Simulation summary

SOGGA11 predicts that hexagonal Cu5In (P-62m) has a density of states within about 0.4 eV of the Fermi level of 0.285 states/eV per atom.
DFT (r2SCAN) predicts that Au substituting for Pt in Pt2CuGa (P4/mmm) (6.25% Au) has a density of states within about 0.4 eV of the Fermi level of 0.206 states/eV per atom.